At the MACE-MPA-0 (machine-learned potential) level, rhombohedral RbBr3 in R-3m (lattice parameters set to KBr3 values) shows a stiffness matrix element C11 of 13.87 GPa, a stiffness matrix element C12 of 12.28 GPa, a stiffness matrix element C13 of 13.48 GPa, a stiffness matrix element C33 of 21.11 GPa and a stiffness matrix element C44 of -2.33 GPa.
At the EAM (force field) level, B20 PdAl shows a stiffness matrix element C11 of 53.39 GPa, a stiffness matrix element C12 of 121.3 GPa and a stiffness matrix element C44 of 8.70 GPa.
At the GGA-PBEsol level, tetragonal Pb2SnSiP4 in I-4 (remark: doubtful: the cell is unstable against strain in DFT) shows a stiffness matrix element C11 of 114.8 GPa, a stiffness matrix element C12 of 62.02 GPa, a stiffness matrix element C13 of 37.61 GPa, a stiffness matrix element C33 of 37.33 GPa and a stiffness matrix element C44 of 15.72 GPa.
According to SevenNet-l3i5 (machine-learned potential), cubic MoCo2Al in Fm-3m has a stiffness matrix element C11 of 176.6 GPa, a stiffness matrix element C12 of 215.9 GPa and a stiffness matrix element C44 of 75.87 GPa.
According to MACE-MPA-0 (machine-learned potential), hexagonal MoAl2 in P6422 (remark: doubtful: the cell is unstable against strain in DFT) has a stiffness matrix element C11 of 268.2 GPa, a stiffness matrix element C12 of 130.2 GPa, a stiffness matrix element C13 of 95.76 GPa, a stiffness matrix element C33 of 309.0 GPa and a stiffness matrix element C44 of -31.91 GPa.
At the rVV10 level, rhombohedral Cu2RhBr6 in R-3 (remark: doubtful: the cell is unstable against strain in DFT) shows a stiffness matrix element C11 of 37.60 GPa, a stiffness matrix element C12 of 57.85 GPa, a stiffness matrix element C13 of 16.35 GPa, a stiffness matrix element C33 of 30.38 GPa and a stiffness matrix element C44 of 2.23 GPa.
According to r²SCAN, hexagonal ZrAl2 in P6222 (remark: doubtful: the cell is unstable against strain in DFT) has a stiffness matrix element C11 of 35.26 GPa, a stiffness matrix element C12 of 145.9 GPa, a stiffness matrix element C13 of 52.61 GPa, a stiffness matrix element C33 of 220.2 GPa and a stiffness matrix element C44 of -176.5 GPa.
At the MACE-MPA-0 (machine-learned potential) level, Re4Fe2PdNi3 in P4mm shows a stiffness matrix element C11 of 213.2 GPa, a stiffness matrix element C12 of 278.8 GPa, a stiffness matrix element C13 of 217.6 GPa, a stiffness matrix element C33 of 330.5 GPa and a stiffness matrix element C44 of 133.0 GPa.
At the MACE-MPA-0 (machine-learned potential) level, tetragonal Nb2Ag in I4/mmm shows a stiffness matrix element C11 of 273.5 GPa, a stiffness matrix element C12 of 118.2 GPa, a stiffness matrix element C13 of 102.0 GPa, a stiffness matrix element C33 of 195.9 GPa and a stiffness matrix element C44 of 70.12 GPa.
According to PET-OMat-S (machine-learned potential), rhombohedral Ba2NiAl in R3m has a stiffness matrix element C11 of 21.53 GPa, a stiffness matrix element C12 of 15.35 GPa, a stiffness matrix element C13 of 0.59 GPa, a stiffness matrix element C33 of 4.36 GPa and a stiffness matrix element C44 of -7.27 GPa.
According to SevenNet-0 (machine-learned potential), tetragonal Au3Cu in I4/mmm has a stiffness matrix element C11 of 147.3 GPa, a stiffness matrix element C12 of 148.3 GPa, a stiffness matrix element C13 of 132.3 GPa, a stiffness matrix element C33 of 159.7 GPa and a stiffness matrix element C44 of 15.23 GPa.
At the PET-OMat-S (machine-learned potential) level, tetragonal RuFe3Zn4 in P4/mmm (remark: doubtful: the cell is unstable against strain in DFT) shows a stiffness matrix element C11 of 111.6 GPa, a stiffness matrix element C12 of 155.9 GPa, a stiffness matrix element C13 of 106.5 GPa, a stiffness matrix element C33 of 224.7 GPa and a stiffness matrix element C44 of 78.63 GPa.
At the BEEF-vdW level, trigonal Ag2CdSTe in P3m1 shows a stiffness matrix element C11 of 54.38 GPa, a stiffness matrix element C12 of 49.97 GPa, a stiffness matrix element C13 of 32.68 GPa, a stiffness matrix element C33 of 57.90 GPa and a stiffness matrix element C44 of 3.02 GPa.
According to GGA-PBEsol, cubic Cu4HF3 in Pm-3m (remark: doubtful: the cell is unstable against strain in DFT) has a stiffness matrix element C11 of 115.4 GPa, a stiffness matrix element C12 of 100.8 GPa and a stiffness matrix element C44 of -9.98 GPa.
At the PET-OMAD-S (machine-learned potential) level, cubic Ag2Se in Pn-3m shows a stiffness matrix element C11 of 38.13 GPa, a stiffness matrix element C12 of 47.31 GPa and a stiffness matrix element C44 of -1.12 GPa.
According to GGA-PBEsol, rhombohedral Pb2HgSnS4 in R-3m (remark: doubtful: the cell is unstable against strain in DFT) has a stiffness matrix element C11 of 70.83 GPa, a stiffness matrix element C12 of 75.29 GPa, a stiffness matrix element C13 of 51.54 GPa, a stiffness matrix element C33 of 87.28 GPa and a stiffness matrix element C44 of -13.80 GPa.